Computed values

| Compound | Symmetry | Case | Theory | Remark | Result |
|---|---|---|---|---|---|
| wet-etch step in which H3PO4 in water breaks the Si-O bond of the SiO2 cluster model Si(OSiH3)2Cl-OSiH3 | - | 3 further explicit waters, etchant at 1 mol/L, associative path | LC-ωPBE-D3(BJ)/SMD//B3LYP-D4 | this method missed its lab check; the change with temperature is unreliable | log10 of the Eyring rate constant per bond (s⁻¹) at 80 °C and 1 M etchant 0.1; log10 of the Eyring rate constant per bond (s⁻¹) at 160 °C and 1 M etchant 0.2 |
| non-crystalline SiO2 with 4.1 surface OH groups per square nanometer | - | reaction O-[C3H9Si]* + Ir(acac)3 → O-Ir(acac)2* + [C3H9Si]acac (Ir(acac)3 = tris(acetylacetonato)iridium) at a full inhibitor layer of (dimethylamino)trimethylsilane (bound by SiMe3(NMe2) + H* → SiC3H9* + C2H7N; 2.8 per nm²), 1.45 nm² cell, gas at 10 Pa | transition-state theory on rev-vdW-DF2//r2SCAN+rVV10 | not checked against measurements; crowded by its periodic images; from a constrained structure, not a true saddle; one patch of a glass that a learned potential made; the final products' energy is unknown; the slab has a lower form; with estimated vibrations | log10 of the net rate per site in s⁻¹ at 150 °C, ignoring competing reactions -58.6; log10 of the net rate per site in s⁻¹ at 250 °C, ignoring competing reactions -48.3; log10 of the net rate per site in s⁻¹ at 350 °C, ignoring competing reactions -41.3 |
| gas-phase reaction WCl(NH2)5 → WCl(NH2)4 + NH2 | - | - | PBE0-D3(BJ) | - | d_reactant(W-N), leaving ligand 1.986 angstrom; total Wiberg-Mayer bond order to the leaving ligand 0.96; relaxed bond force constant k_relaxed for the bond that dissociates 300 N/m; q_Bader(leaving ligand) in the reactant -0.45 e; vertical electronic dissociation energy (unrelaxed fragments) 364 kJ mol⁻¹ |
| monoclinic HfO2 | P21/c | S on O's site, on the O site with 3 Hf neighbours at a mean 2.08 Å, net spin 0 μB at charge +8 and 1 μB at charge +7 | HISS | it has rearranged away from the named sites; the same atoms are lower as another defect; one charge is never the lowest (negative U); an unsure charge correction; such values missed their lab check | photon energy of vertical emission on electron capture at charge +8, if radiative 1.90 eV |
| bilayer of WSSe (S-W-Se from the bottom) on WSSe (Se-W-S from the bottom) sliding from AbA BaB to AbA CbC stacking | - | sites lettered from the bottom, anions in capitals | r2SCAN+rVV10 | not checked against measurements | in-plane lattice parameter a constrained to the monolayer value 3.237 angstrom; magnitude of the electrostatic potential step across a lone WSSe layer on this lattice 0.716 V; interlayer binding energy Eb (AbA BaB stacking) 21.71 meV/Å²; barrier to interlayer sliding (initial stacking AbA BaB) 19.96 meV per unit cell; area-normalized sliding barrier from the AbA BaB state 2.200 meV/Å²; sliding barrier height (initial stacking AbA CbC) 7.26 meV per unit cell |
| Cu atom dissolved interstitially in amorphous Zn2SiO4 | - | mean over cells' lowest sites | HSE06 on r2SCAN geometries | not checked against measurements; a learned potential made the glass; a charge between them is left out, as it didn't stay on the guest | transition level (+/-) above Ev 3.60 eV |
| β-Si3N4(0001) with 6.0 NH2 and 6.0 NH per nm² | - | Ti atom (in C6H23HfN6Ti; bonded to 5 N) of the adsorbed product of the step Hf-N-H* + Ti(NMe2)4 → Hf-N-Ti(NMe2)3* + HNMe2 (earlier: HfCl4 binds at N-H and loses Cl as HCl, then NH3 replaces the grafted group's Cl with NH2, releasing HCl (three times)), coverage 0.67 per nm² | r2SCAN ΔSCF on r2SCAN+rVV10 geometries | its lab check passed, but had no case like this; its calibration, in a metal, may not carry over; the product may have lower forms; less sure for a transition metal in a compound | Ti 2p3/2 BE (vs. E_vac of the adsorbate-free surface, one-point calibration to experiment) 459.06 eV |
| non-crystalline Al2O3 with 7.2 surface OH groups per square nanometer | - | MoOCl4 adsorbed on a full inhibitor layer of ethanol (bound by EtOH + OH* → C2H5O* + H2O; 5.4 per nm²), less one molecule per cell,, 1.11 nm² cell, gas at 10 Pa | transition-state theory on r2SCAN+rVV10 | not checked against measurements; one patch of a glass that a learned potential made; the slab has a lower form; with estimated vibrations | log10 θeq of the intact molecule at 400 °C, neglecting reactions -7.2 |
| cyclo[CCCHCHCH] on Ni-terminated δ-Ni2Si(100) (axes b < a < c) | - | - | rev-vdW-DF2 | this method missed its lab check | formation energy relative to CH4(g) and H2(g) 5.88 eV |
| clean Mo(110) surface | - | reaction Mo(CO)6 → Mo(CO)6* (between the inhibitors) at a full inhibitor layer of trimethylamine (bound by NMe3 → C3H8N* + ½ H2; 3.3 per nm²), 1.54 nm² cell, gas at 10 Pa | transition-state theory on optB88-vdW//r2SCAN+rVV10 | not checked against measurements; from a constrained structure, not a true saddle; the top may be a constrained point on the way into the layer; with estimated vibrations | log10 of the net rate per site in s⁻¹ at 150 °C, ignoring competing reactions 0.2; log10 of the net rate per site in s⁻¹ at 250 °C, ignoring competing reactions -0.2; log10 of the net rate per site in s⁻¹ at 350 °C, ignoring competing reactions -0.4 |
| gas-phase dissociative ionization e⁻ + HfCl(NMe2)3 → Hf(NMe2)3 + Cl⁺ + 2 e⁻ | - | - | PBE0-D3(BJ)//ωB97X-D3(BJ) | not checked against measurements | reaction threshold energy from thermochemistry at 0 K 18.57 eV |
| rhombohedral perovskite LaAlO3 | - | vacant O site, in its lowest form at each charge | HSE06 hybrid DFT | rough, as the host's stress is far from linear; not checked against measurements | defect relaxation volume in charge state +1 at EF = E_VBM -0.7 Å^3; relaxation volume ΔV_rel of the +1 charge state, Fermi energy at the conduction band edge -2.1 Å^3 |
| cubic Ru | Fm-3m, no. 225 | Re_Ru at the ISF on the (111) plane | PBEsol on rescaled r2SCAN geometries (VASP) | not checked against measurements | ΔE_seg (site adjacent to the fault plane, nearest position, negative = segregation favored) -0.037 eV |
| a-InGaZnO4 at a low density of 4.75 g/cm³ | - | O atom (bonded to 1 Ga and 3 Zn; to 1 Ga and 2 Zn without the defect; 3.57 Å from the defect) at an O vacancy holding one H (charge +1; as H on metal; the missing O was bonded to 2 Ga and 1 Zn; nearest metals Zn at 2.0 Å, Ga at 2.5 Å, Ga at 3.3 Å, In at 3.6 Å and In at 3.7 Å) | r2SCAN meta-GGA | such values missed their lab check; a learned potential made the glass; includes a lasting rearrangement of the glass; the sign means little, as η is near 1 | NQCC C_Q for ¹⁷O 3.73 MHz; electric field gradient asymmetry parameter 0.98 |
| gas-phase reaction NiI2 + NH3 → NiI(NH2) + HI | - | - | PBE0-D3(BJ) | not checked against measurements | enthalpy of reaction at 298 K 106.5 kJ mol⁻¹; ΔS(298 K, 1 bar) for the reaction 18 J/(mol K) |
| polar orthorhombic (Pca21) Hf0.5Zr0.5O2 with Al on 6.25% of the cation sites and compensating vacancies on 1.56% of the O sites | - | (001) film at -2% biaxial strain, one quasi-random Hf15Zr15Al2O63 cell, lowest unconstrained path found for polarization reversal in 32 formula units | r2SCAN meta-GGA | not checked against measurements | activation barrier for ferroelectric switching 31.4 meV per formula unit |
| HfO2 (Pca2₁) doped with Ce at 6.25% of the cation sublattice | - | stress-free, one quasi-random Hf30Ce2O64 cell | HSE06 hybrid DFT | not checked against measurements | Hill average of the bulk modulus, KH 217 GPa; arithmetic mean of the Voigt and Reuss shear moduli 113 GPa |
| cubic InP | F-43m, no. 216 | B interstitial | DD-RSH-CAM | - | dNN(B–P) at q = +3 1.94 angstrom; dNN(B–P) at q = +1 1.73 angstrom; dNN(B–P) at q = 0 1.78 angstrom |
| cubic Y2O3 | - | W interstitial | HSE06 hybrid DFT | - | dNN(W–O) at q = +6 1.91 angstrom; dNN(W–O) at q = +5 1.94 angstrom; dNN(W–O) at q = +4 2.00 angstrom; dNN(W–O) at q = +3 2.12 angstrom; dNN(W–O) at q = +2 2.16 angstrom; dNN(W–O) at q = +1 2.23 angstrom |
| amorphous mixed oxide of indium, gallium and zinc in the atomic proportions 2:1:3 | - | In atom (neighbours O at 2.08, 2.12, 2.19, 2.29 and 2.40 Å; nearest metal Zn at 3.35 Å; 4.86 Å from the defect) at an O vacancy (charge +1; the missing O was bonded to 1 Ga and 3 Zn; nearest metals Ga at 1.8 Å, Zn at 1.9 Å, Zn at 2.4 Å, Zn at 2.4 Å and Zn at 3.3 Å) | HSE06 on r2SCAN geometries | not checked against measurements; a learned potential made the glass; it may ionize in a larger cell; this method's Ga and In couplings were 30 to 70% too small in two measured radicals; the isotropic part lacks core polarization; this form is never the stable one in HSE06 | ¹¹⁵In Fermi contact hyperfine coupling 83.0 MHz; smallest-magnitude principal value of the ¹¹⁵In hyperfine tensor 80.0 MHz; middle eigenvalue of the In-115 hyperfine matrix (ordered by magnitude) 80.0 MHz; strongest principal hyperfine coupling to the indium-115 nucleus 88.0 MHz |
| reaction Ir(MeCp)(cod)* + O* → Ir(cod)* + cyclo[C(CH3)(O)CHCHCHCH]* on Ir(211) | - | cod: 1,5-cyclooctadiene | harmonic transition-state theory on rev-vdW-DF2 | this method missed its lab check on barriers; the saddle is only one stage's, and another may be higher; a much lower path may exist; DFT didn't follow the whole path | log10 of the forward rate constant in site⁻¹ s⁻¹ at 200 °C and unit coverages -18.0; log10 of the forward rate constant in site⁻¹ s⁻¹ at 300 °C and unit coverages -12.6; log10 of the forward rate constant in site⁻¹ s⁻¹ at 400 °C and unit coverages -8.9; log10 of the reverse rate constant in s⁻¹ at 300 °C, per site at unit coverages -18.6 |
| amorphous mixed oxide of indium, gallium and zinc in the atomic proportions 2:1:2 | - | In atom (bonded to 4 O and 1 H; to 5 O without the defect; 1.89 Å from the defect) at an O vacancy holding one H (charge -1; as H on metal; the missing O was bonded to 3 In and 1 Ga; nearest metals Ga at 1.6 Å, In at 2.2 Å, In at 2.4 Å, In at 2.5 Å and Ga at 3.4 Å) | LAK on r2SCAN geometries | such values missed their lab check, which had only other elements; a learned potential made the glass; the structure isn't a minimum in HSE06; it may ionize in a larger cell; metals trap two of the electrons, and in HSE06 such forms are almost never as stable as charge +1 | QCC C_Q for In-115 184 MHz |
| reaction Ti(N(CH3)2)N* + H* → TiN* + HN(CH3)2* on N/Ti-terminated TiN(100) | - | - | r2SCAN+rVV10//rev-vdW-DF2 | the same calculation in rev-vdW-DF2 missed its lab check; the saddle is only one stage's, and another may be higher; DFT didn't follow the whole path | barrier height from the separately adsorbed reactants 1.27 eV |
| amorphous mixed oxide of indium, gallium and zinc in the atomic proportions 2:2:1 | - | Ga atom (bonded to 4 O; 3.09 Å from the defect) at interstitial H (charge -1; as a hydroxyl; nearest metals Zn at 2.4 Å, In at 2.7 Å, In at 2.8 Å, Ga at 2.9 Å and In at 3.1 Å) | r2SCAN meta-GGA | not checked against measurements; a learned potential made the glass; metals trap two of the electrons, and in HSE06 such forms are almost never as stable as charge +1; without the cell's charged background, about 0.2 eV higher per unit of positive charge; with the core hole its sign may differ | initial-state chemical shift of the Ga 1s binding energy from its mean in the defect-free film 0.12 eV; initial-state ΔBE(Ga 1s) vs. the same atom without the defect -0.10 eV |
| V_O + F near the interface of a-Al2O3 on a-InGaZnO4 | - | 1.4 Å into the amorphous Al2O3 from interface 2 | r2SCAN meta-GGA | one site in one model; a nearby site is lower; a lower state of another sort isn't counted; a lower structure may be missing; not checked against measurements | energy released on binding a free F atom, with the Fermi level at the valence-band maximum of amorphous InGaZnO4 4.11 eV; F binding energy with EF at midgap of a-InGaZnO4 (free-atom reference, positive = bound) 4.86 eV; E_bind of F (isolated-atom reference, positive = stable against loss of the atom), EF at the amorphous InGaZnO4 CBM 5.62 eV |
| gaseous NbO(OMe)2⁻ | - | singlet, anion of: dimethoxooxoniobium | ωB97X-D3(BJ) | - | Hirshfeld charge on Nb 0.28 e; q_Hirshfeld(terminal O on central Nb) -0.55 e; Hirshfeld charge on each methoxy ligand -0.37 e |
| TaBr adsorbed on N-terminated ε-TaN(10-11) | - | - | rev-vdW-DF2 | this method missed its lab check | energy of formation from Ta(s), HBr(g) and H2(g) -1.42 eV |
| α-GeTe | R3m, no. 160 | F interstitial, with the pure elements as reservoirs | rev-vdW-DF2 with HSE06 band edges | a lower state may be missing; not checked against measurements | formation energy ΔEf with the Fermi level at the center of the bandgap -2.09 eV; thermodynamically stable charge state at EF = E_VBM + Eg/2 -1 e |
| monoclinic (P21/c) ZrO2 with Sr on 3.12% of the cation sites and compensating vacancies on 1.56% of the O sites | - | stress-free, one quasi-random Zr31SrO63 cell | r2SCAN meta-GGA | not checked against measurements | energy relative to the polar orthorhombic Pca2_1 phase -38.0 meV per formula unit |
| Hf0.5Zr0.5O2 in the antipolar Pbca structure with a cation-site Si doping level of 6.25% | - | clamped to the polar phase's (111) plane at -1% biaxial strain, in its own lowest orientation, one quasi-random Hf15Zr15Si2O64 cell | r2SCAN+rVV10 | - | Q_Bader(Si), mean 3.27 e; Q_Bader(Hf), mean 2.73 e; Q_Bader(Zr), mean 2.69 e; Q_Bader(O), mean -1.37 e |
| gaseous TeMe(SiH3) | - | name: methyl(silyl)tellurium | ωB97M-V//ωB97X-D3(BJ) | not checked against measurements | vertical ionization energy 8.16 eV; adiabatic ionization energy 7.98 eV; adiabatic electron affinity (optimised anion fragmented but still loosely held together) 0.21 eV |
| antipolar orthorhombic (Pbca) ZrO2 doped with 3.12 cat.% Ca, charge-compensated by oxygen vacancies on 1.56% of the O sites | - | clamped to the polar phase's (111) plane at -3% biaxial strain, in its own lowest orientation, one quasi-random Zr31CaO63 cell | HSE06 on r2SCAN+rVV10 geometries | not checked against measurements | highest occupied level relative to that of the polar Pca2_1 film, aligned at the anions -0.14 eV; ΔEC relative to the polar Pca21 film (aligned at the anions) 0.02 eV |